Calculated properties

[GGA-PBE] CdHgBeTe3 in P3m1, -1.5% uniaxial strain along [1-100]: lattice constant a = 4.411 Å, lattice constant c = 11.07 Å, density = 6.211 g/cm³, mean distance to the nearest neighbour = 2.648 Å, shortest distance from Te to its first shell of neighbours = 2.424 Å, longest distance from Te to its first shell of neighbours = 2.835 Å
[PBE+D3(BJ)] PtS4Sn in C2/m, biaxial ε∥ = +1.5%, (001) plane: lattice constant a = 12.67 Å, lattice constant b = 3.669 Å, lattice constant c = 6.236 Å, density = 5.844 g/cm³, mean distance to the nearest neighbour = 2.431 Å, shortest distance from S to its first shell of neighbours = 2.394 Å
[GGA-PBEsol] Bi2Co3In2Pd3 in Pmm2: lattice constant a = 4.388 Å, lattice constant b = 5.299 Å, lattice constant c = 7.609 Å, density = 10.73 g/cm³, mean distance to the nearest neighbour = 2.529 Å, shortest distance from Co to its first shell of neighbours = 2.407 Å
[GGA-PBE] GeSn2 in P-3m1, pressurized to 3 GPa: lattice constant a = 4.399 Å, lattice constant c = 10.81 Å, density = 5.681 g/cm³, mean distance to the nearest neighbour = 2.645 Å, shortest distance from Ge to its first shell of neighbours = 2.631 Å, longest distance from Ge to its first shell of neighbours = 2.672 Å